Simulation summary

the potassium lithium zinc fluoride K3Li2ZnF8 (C2/m) was studied in r2SCAN, where its hole effective mass along b equals 26 mₑ.
Within HSE06, YMgTe2 (Amm2) is found to have a highest Y on-site moment magnitude within atom-centered spheres of 0.17 μB.
Within r2SCAN, the lutetium palladium arsenide LuPd5As (P4/mmm) is found to have a 5d-projected local density of states at the Fermi level per eV per lutetium atom of 0.089, a 4f-projected local density of states at the Fermi level per eV per lutetium atom of 0.001, a 4d-projected local density of states at the Fermi level per eV per palladium atom of 0.16, a 4s-projected local density of states at the Fermi level per eV per arsenic atom of 0.042 and a 4p-projected local density of states at the Fermi level per eV per arsenic atom of 0.42.
Within r2SCAN shifted to the HSE06 gap + SOC, the magnesium scandium neptunium oxide MgScNpO6 (P-31c) is found to have a static index of refraction (electronic only) of 2.20, a high-frequency dielectric constant ε∞ of 4.85, an index of refraction at 589 nm of 2.32, a long-wavelength birefringence of 0.099, a birefringence Δn at 589 nm of 0.117 and an absorption threshold for vertical transitions at α = 1 μm⁻¹ of 2.64 eV.
Within r2SCAN, the lithium gallium tin fluoride LiGaSnF6 (P312) is found to have a me* of 0.73 mₑ.
the Hf-Mn-Ru-Al compound HfMnRuAl (F-43m) was studied in r2SCAN + SOC, where its orbital magnetic moment of hafnium with spins along the a axis equals -0.014 μB, its orbital magnetic moment of manganese with spins along the a axis equals -0.009 μB and its orbital magnetic moment of ruthenium with spins along the a axis equals 0.009 μB.
Ca10(O2)(PO4)6 (P-3) was studied in r2SCAN, where its E_form equals -3.09 eV atom⁻¹.
Within r2SCAN+rVV10, C13H14Cl2CoN2 (P21/m) is found to have a 2p-projected electron count per C site in the occupied bands of 2.8, a normalized first moment of the occupied C 2p projected density of states about the VBM of -5.50 eV, a 3p-projected electron count per Cl site in the occupied bands of 5.7 and a normalized first moment of the occupied Cl 3p projected density of states about the VBM of -2.28 eV.